Simulation summary

When the first intermediate along the reaction coordinate for breaking the Si-N bond of Si(NHSiH3)2(OH)-NHSiH3 (a cluster representing silicon nitride) with OH⁻ in aqueous medium (3 further explicit waters, etchant at 1 mol/L, associative path; at this point: adduct) is calculated with ωB97M-V/SMD//B3LYP-D4, the Si–N(leaving group) Wiberg bond index is 0.72, the net atomic charge of the silicon centre from intrinsic atomic orbitals is 1.72 e and the IAO atomic charge on the departing N atom is -1.17 e. We ran harmonic transition-state theory on optB88-vdW//rev-vdW-DF2 on splitting of chemisorbed SiClF into adsorbed SiCl and a fluorine adatom on Si-terminated WSi2(112) with the tetragonal structure (remark: the same calculation in rev-vdW-DF2 missed its lab check on barriers) and found that its log10 of the forward rate coefficient in s⁻¹ at 200 °C is 4.7, its log10 of the forward rate coefficient in s⁻¹ at 300 °C is 6.1, its log10 of the forward rate coefficient in s⁻¹ at 400 °C is 7.1 and its log10 of the reverse reaction rate per site in s⁻¹ at unit coverages and 300 °C is 4.2. We ran HSE06 on r2SCAN geometries on the intrinsic SF on (111) in zinc sulfide (space group F-43m, no. 216) (2% biaxial tensile strain in the plane) and found that its electron potential-energy step across the fault, towards the cation face is 0.055 eV. When the etch step *AlCl + *OH + HCl(g) → *AlCl-Cl + H2O(g) (HCl turning OH into H2O) on chlorinated α-Al2O3(0001), with 5.1 terminal Cl and 5.1 bridging OH per nm² (1.37 nm² slab cell) is calculated with r2SCAN+rVV10, the r(Al-Cl) at the TS, bond formed is 2.31 angstrom, the r(O-H) at the TS, bond formed is 1.14 angstrom, the Cl-H separation at the saddle point (bond broken in the reaction) is 1.61 angstrom, the length of the shortest of 3 scissile O-Al bonds in the transition-state geometry is 2.03 angstrom, the length of the longest of 3 scissile O-Al bonds in the transition-state geometry is 2.49 angstrom and the lower bound on the imaginary frequency of the transition state is 103 cm⁻¹. We ran PBEsol ΔSCF on r2SCAN+rVV10 geometries on a C atom (in C10H24MoN3; bonded to N and 3 C; one of 2 alike) of the adsorbed product of the step Si-H* + Mo(NtBu)2(NMe2)2 → Si-Mo(NtBu)2(NMe2)* + HNMe2 on H-terminated Si(100)-(2×1) (one H per dimer atom) (adsorbed at an areal density of 0.85/nm²) (remark: its lab check passed, but had no case like this; the product may have lower forms) and found that its C 1s XPS binding energy referred to the vacuum level of the surface before adsorption and calibrated to a single measured peak is 290.82 eV. We ran a collision-limit estimate on ωB97M(2)//PBE0-D3(BJ) on the gas-phase reaction [InMe2(NEt2)]2 → 2 InMe2(NEt2) (remark: not checked against measurements) and found that its log10 k∞ (s⁻¹), upper bound, 200 °C is -2.4, its log10 k∞ (s⁻¹), upper bound, 300 °C is 1.5 and its log10 k∞ (s⁻¹), upper bound, 400 °C is 4.2. We ran r2SCAN + transition-state theory with r2SCAN vibrations on ZrAl (space group Cmcm, no. 63) (Zr-rich by 0.2 at.%) (remark: this method missed its lab check on diffusion in compounds; a lower path may exist) and found that its Ea of the formula-unit net-transport diffusivity (not tracer) at 300 °C, ∥ b is 4.22 eV, its log10[Df.u. (cm² s⁻¹)] for net mass transport, not tracer diffusion, at 100 °C, ∥ b is -58.6, its log10[Df.u. (cm² s⁻¹)] for net mass transport, not tracer diffusion, at 300 °C, ∥ b is -38.7, its log10[Df.u. (cm² s⁻¹)] for net mass transport, not tracer diffusion, at 400 °C, ∥ b is -33.2, its b-axis D0 of the net-transport diffusivity of complete formula units, not tracer is 0.02 cm²/s and its diffusional activation volume, net transport of stoichiometric formula units rather than tracer, b direction is 0.11 atomic volumes. We ran RPBE on r2SCAN geometries on dissolved Pt in HfN (space group Fm-3m) (rich limits set by the pure elements or spontaneous vacancies, ignoring other compounds) (remark: the same calculation in r2SCAN missed its lab check) and found that its activation energy for Hf-vacancy-mediated diffusion at equilibrium under Hf-rich conditions, referenced to the most stable site is 4.69 eV, its Hf-rich equilibrium activation enthalpy of diffusion via V_N, with its most stable site as the zero of energy is 3.05 eV, its N-rich equilibrium activation enthalpy of diffusion via V_Hf, with its most stable site as the zero of energy is 2.67 eV and its activation energy for N-vacancy-mediated diffusion at equilibrium under N-rich conditions, referenced to the most stable site is 4.10 eV.